compound; space group; case; theory; remark; result
H2S precursor or reactant on an unpassivated cubic TaN (100) surface, distorted; -; coverage 0.65 per nm², reacted: split into SH (on Ta) and H (on Ta), 1 S-H bond opened; rev-vdW-DF2; "the same calculation in r2SCAN+rVV10 missed its lab check; the thin slab distorts; the surface is metastable, as it has a lower form; other products may be lower"; reactive chemisorption energy, gas-phase reference (negative = exothermic) -2.34 eV
bare TiN(100); -; reaction WF6 → WF5* + F*, 1.16 nm² cell; r2SCAN+rVV10; "this method missed its lab check on barriers; the path was followed in a higher electronic state"; "ETS − EIS, with the adsorbed state as initial state (IS) 0.54 eV; TS energy relative to separated reactants -3.12 eV"
model native CuO_x surface (Cu2O(100), 5.6 bridge-bonded OH per nm²) relative to an amorphous SiO2 surface (4.1 OH per nm²); -; initial uptake of (1-ethyl-1,4-cyclohexadiene)(ethylbenzene)ruthenium with no inhibitor, gas-phase precursor at a pressure of 10 Pa; transition-state theory on r2SCAN+rVV10 (no better than guessing on published processes); "this method missed its lab check on sticking probabilities; first steps on ideal surfaces, not a film's selectivity; one patch of a glass that a learned potential made; the limits are for a further step that takes 1 s or no time; the reference surface relaxed to a lower form; the slab has a lower form; this approach missed its lab check on selectivity; uptake on SiO2 is rough; uptake on oxidised Cu may be too low"; "lower-bound estimate of the decadic logarithm of the uptake-rate ratio of oxidised Cu to SiO2 at 150 °C -14.1; lower-bound estimate of the decadic logarithm of the uptake-rate ratio of oxidised Cu to SiO2 at 250 °C -14.9; lower-bound estimate of the decadic logarithm of the uptake-rate ratio of oxidised Cu to SiO2 at 350 °C -15.0; log10(rox-Cu/r_SiO2) upper bound (150 °C) -5.4; log10(rox-Cu/r_SiO2) upper bound (250 °C) -1.7; log10(rox-Cu/r_SiO2) upper bound (350 °C) -0.2"
zinc-blende GaP; F-43m, cubic; interstitial H (H_{i}), global-minimum configuration found for each charge state; DFT-r2SCAN; not checked against measurements; "minimum principal component of the elastic dipole tensor, charge state +1, Fermi level at the valence band maximum (positive for expansion) 4.8 eV; intermediate principal value of the elastic dipole tensor (positive = expansive) for charge state +1, Fermi level at the VBM 4.8 eV; largest principal value of the elastic dipole tensor in charge state +1 with the Fermi level at the VBM (positive for lattice expansion) 9.6 eV"
CuAl; C2/m, monoclinic; substitutional Si impurity at the Al site (Si_{Al}), Al sublattice 4i, first neighbor Cu, first-neighbor distance 2.50 Å, cell choice β = 125°; RPBE + defect scattering theory; not checked against measurements; isotropic average of the dilute-limit defect resistivity per at.% 1.71 μΩ cm per at.%
amorphous gallium-zinc oxide (1:5 Ga:Zn); -; "Zn atom (neighbours O at 1.95, 1.95 and 1.98 Å; nearest metal Zn at 2.65 Å; 1.37 Å from the defect) with the most spin in its sphere at an O vacancy (charge +1; the missing O was bonded to 1 Ga and 3 Zn; nearest metals Zn at 1.4 Å, Zn at 2.1 Å, Zn at 2.2 Å, Ga at 2.3 Å and Zn at 3.4 Å)"; HSE06 on r2SCAN geometries; "not checked against measurements; a learned potential made the glass; the isotropic part lacks core polarization; this form is never the stable one in HSE06"; "⁶⁷Zn isotropic hyperfine parameter A_iso 320 MHz; smallest-magnitude ⁶⁷Zn A-tensor principal component 306 MHz; intermediate-magnitude principal component of the zinc-67 hyperfine interaction 309 MHz; ⁶⁷Zn hyperfine tensor eigenvalue of greatest magnitude 345 MHz"
gas-phase reaction Mo(CO)5(SMe2) → Mo(CO)5 + Me2S; -; -; r2SCAN-D4//PBE0-D3(BJ); this method missed its lab check; BDE at 298 K 134.0 kJ/mol
CHC adlayer on the Si-terminated PtSi(011) surface (axes b < a < c); -; lateral cell area: 1.58 nm²; r2SCAN+rVV10//rev-vdW-DF2; not checked against measurements; "E_form per adsorbate (mean, 0.6 nm⁻², reference states CH4(g), H2(g)) 3.74 eV; E_form per adsorbate (mean, 2.5 nm⁻², reference states CH4(g), H2(g)) 3.74 eV; E_form per adsorbate (mean, 5.1 nm⁻², reference states CH4(g), H2(g)) 3.74 eV; E_form per adsorbate (mean, 6.3 nm⁻², reference states CH4(g), H2(g)) 3.97 eV"
perovskite-type SrTiO3 with 1 W on the Ti sublattice and 1 vacancy on the Sr sublattice per 4 formula units; -; lowest-energy configuration found, zero stress, space group P1, pseudocubic axes with a ≤ b ≤ c; DFT-PBEsol; not checked against measurements; "unit cell parameter a 3.850 Å; lattice constant b 3.870 Å; lattice constant c 3.931 Å; V per formula unit 58.57 Å^3; avg. ∠M–X–M (X = anion linking MX₆ octahedra) 169.2 °; largest absolute difference between a cell angle and 90° 0.2 °"
amorphous InGaZnO4; -; O atom (bonded to 1 In, 1 Ga and 2 Zn at 1.87 to 2.27 Å), quenched, defect-free, sample ID 7; r2SCAN with semicore states; "such values missed their lab check; a learned potential made the glass"; ¹⁷O quadrupole coupling constant (C_Q) 3.18 MHz
gas-phase dissociative ionization e⁻ + Ru(allyl)(CO)3 → Ru(allyl)(CO)2 + CO⁺ + 2 e⁻; -; -; PBE0-D3(BJ)//ωB97X-D3(BJ); not checked against measurements; thermochemical threshold Eth(0 K) 15.20 eV
reaction HN(CH3)2* → N(CH3)2* + H* on Si-terminated ZrSi2(021) (axes c < a < b); -; -; harmonic transition-state theory on RPBE//rev-vdW-DF2; -; "base-10 logarithm of the forward reaction rate constant in s⁻¹ at 200 °C 6.1; base-10 logarithm of the forward reaction rate constant in s⁻¹ at 300 °C 7.3; base-10 logarithm of the forward reaction rate constant in s⁻¹ at 400 °C 8.2; log10 of the backward rate constant in site⁻¹ s⁻¹ at 300 °C and unit coverages 0.3; log₁₀ of the surface reaction probability per collision from the gas phase at 300 °C -8.9"
decomposition of surface-bound RuO4 to surface-bound RuO3 and O on Ru(10-15) already carrying 8.9 O adatoms per nm²; -; lateral cell area: 1.35 nm²; harmonic transition-state theory on optB88-vdW//rev-vdW-DF2; "the same calculation in rev-vdW-DF2 missed its lab check on clean surfaces' barriers; the barrier may be too high, as the path starts above the reactants' lowest state; the layer rearranges into a higher form than its reference, and a lower one may exist; the search may have missed a lower arrangement of the layer; the saddle is mainly another motion than the bond's breaking; may be too fast, as any rise to the separated fragments isn't counted"; log10(reaction probability per collision from the gas) at 300 °C, site blocking by the layer ignored 0.0
loss of one H atom from adsorbed CH2CHCHCH to the Rh(111) surface, leaving CH2CHCHC* and H*; -; -; harmonic transition-state theory on optB88-vdW//rev-vdW-DF2; the same calculation in rev-vdW-DF2 missed its lab check on barriers; "base-10 logarithm of the forward reaction rate constant in s⁻¹ at 200 °C 9.2; base-10 logarithm of the forward reaction rate constant in s⁻¹ at 300 °C 9.9; base-10 logarithm of the forward reaction rate constant in s⁻¹ at 400 °C 10.4; log10 of the backward rate constant in site⁻¹ s⁻¹ at 300 °C and unit coverages 8.2"
gas-phase reaction Si3H8 → Si(SiH3)2 + H2; -; -; transition-state theory on ωB97M-V//PBE0-D3(BJ); "not checked against measurements; the saddle lies below the separated products"; "log10 of the high-pressure-limit rate constant in s⁻¹ at 200 °C -8.4; log10 of the high-pressure-limit rate constant in s⁻¹ at 300 °C -4.5; log10 of the high-pressure-limit rate constant in s⁻¹ at 400 °C -1.8"
methylated amorphous SiO2 as a model for SiOCH, with 2.8 Si–CH3 nm⁻² and 1.4 OH nm⁻²; -; methylsilane adsorbed, in-plane cell area 1.45 nm², pressure of the gas 10 Pa; transition-state theory on ωB97M-V//r2SCAN+rVV10; "not checked against measurements; one patch of a glass that a learned potential made; the slab may have a lower form"; log10(θ) at adsorption-desorption equilibrium for the intact molecule, 250 °C, reactions ignored -7.3